DFT results

Crystal & System & Functional & E(HOMO) at a distance of 1.2 Å [eV] & E(HOMO) at a distance of 1.3 Å [eV] & E(HOMO) at a distance of 1.4 Å [eV] & E(HOMO) at a distance of 1.5 Å [eV] & E(HOMO) at a distance of 1.6 Å [eV] & E(HOMO) at a distance of 1.8 Å [eV] \\
\hline
an isolated pair of neutral Ar and Tc atoms & lowest electronic state found & scalar-relativistic r2SCAN & -4.81 & -4.82 & -4.42 & -3.99 & -3.68 & -3.26 \\